a-In–Ga–Zn–O with cation ratio In:Ga:Zn = 5:1:6, O atom (bonded to 2 In and 2 Zn; 2.74 Å from the defect) at an O vacancy holding one H (charge +1; as H on metal; the missing O was bonded to 3 In and 1 Zn; nearest metals Zn at 2.0 Å, In at 2.3 Å, In at 2.4 Å, In at 2.8 Å and In at 2.8 Å) by HSE06 on r²SCAN geometries (remark: such values missed their lab check; a learned potential made the glass) => ¹⁷O quadrupole coupling constant (C_Q) 2.45 MHz
Ga₂O₃ in the amorphous phase, O atom (bonded to 3 Ga at 1.81 to 1.96 Å), quenched, defect-free, sample ID 8 by r2SCAN meta-GGA (remark: such values missed their lab check; a learned potential made the glass) => ¹⁷O quadrupole coupling constant (C_Q) 5.80 MHz, EFG asymmetry parameter η 0.40
Ga-Zn-O in the amorphous phase (Ga:Zn at. ratio 1:1), O atom (bonded to 3 Ga at 1.86 to 1.89 Å), quenched, defect-free, sample ID 8 by HSE06 on r²SCAN geometries (remark: such values missed their lab check; a learned potential made the glass) => ¹⁷O quadrupole coupling constant (C_Q) 5.67 MHz
Ga-Zn-O in the amorphous phase (Ga:Zn at. ratio 5:1), O atom (bonded to 2 Ga and 1 Zn; 3.14 Å from the defect) at interstitial H (charge -1; as a hydroxyl; nearest metals Ga at 2.4 Å, Ga at 2.5 Å, Ga at 2.5 Å, Ga at 2.6 Å and Zn at 2.6 Å) by r2SCAN meta-GGA (remark: such values missed their lab check; a learned potential made the glass; metals trap two of the electrons; includes a lasting rearrangement of the glass) => ¹⁷O quadrupole coupling constant (C_Q) 6.02 MHz, EFG asymmetry parameter η 0.40
In-Ga-O in the amorphous phase (In:Ga at. ratio 1:2), O atom (bonded to 2 In and 1 Ga; 2.82 Å from the defect) at an O vacancy (charge 0; the missing O was bonded to 1 In and 2 Ga; nearest metals In at 1.7 Å, Ga at 1.8 Å, Ga at 2.8 Å, Ga at 3.1 Å and In at 3.3 Å) by r2SCAN meta-GGA (remark: such values missed their lab check; a learned potential made the glass; includes a lasting rearrangement of the glass) => ¹⁷O quadrupole coupling constant (C_Q) 6.31 MHz, EFG asymmetry parameter η 0.42
In-Ga-O in the amorphous phase (In:Ga at. ratio 1:5), O atom (bonded to 1 In and 2 Ga; 2.79 Å from the defect) at interstitial H (charge -1; as a hydroxyl; nearest metals Ga at 2.4 Å, In at 2.6 Å, Ga at 2.6 Å, Ga at 2.9 Å and In at 3.2 Å) by LAK on r²SCAN geometries (remark: such values missed their lab check; a learned potential made the glass; metals trap two of the electrons, and in HSE06 such forms are almost never as stable as charge +1; includes a lasting rearrangement of the glass) => ¹⁷O quadrupole coupling constant (C_Q) 4.93 MHz
In-Ga-O in the amorphous phase (In:Ga at. ratio 2:1), O atom (bonded to 2 In and 1 Ga; 3.43 Å from the defect) at an O vacancy (charge +2; the missing O was bonded to 3 Ga; nearest metals Ga at 2.2 Å, Ga at 2.5 Å, Ga at 2.6 Å, Ga at 2.8 Å and Ga at 3.1 Å) by r2SCAN meta-GGA (remark: such values missed their lab check; a learned potential made the glass; the structure isn't a minimum in HSE06) => ¹⁷O quadrupole coupling constant (C_Q) 4.89 MHz, EFG asymmetry parameter η 0.27
a-In–Ga–Zn–O with cation ratio In:Ga:Zn = 1:3:6, O atom (bonded to 1 Ga and 3 Zn; 3.66 Å from the defect) at interstitial H (charge -1; as H on metal; nearest metals In at 1.8 Å, Zn at 1.9 Å, Zn at 2.5 Å, Zn at 3.0 Å and Zn at 3.0 Å) by r2SCAN meta-GGA (remark: such values missed their lab check; a learned potential made the glass; usually not the lowest form at this charge; the sign means little, as η is near 1) => ¹⁷O quadrupole coupling constant (C_Q) -2.80 MHz, EFG asymmetry parameter η 0.95